Calculated properties

## NiCu$_{2}$Al (1 0 0) surface (space group I-4m2, tetragonal), 3.6 Å thin film
LDA results
calculated band gap: 0.00 eV

## La$_{6}$NiSn$_{2}$ (1 1 1) surface (space group Fm-3m, cubic), 11.7 Å thin film
HSE06 results
calculated band gap: 0.00 eV

## MgSc3Ir2 (space group P4/mmm), (110) surface, 8.8 Å film
r2SCAN+SOC results
calculated band gap: 0.00 eV

## Sc$_{2}$Cu$_{2}$Sn (1 1 0) surface (space group Cmmm, orthorhombic), 15.8 Å thin film
vdW-DF3-opt1 results
calculated band gap: 0.00 eV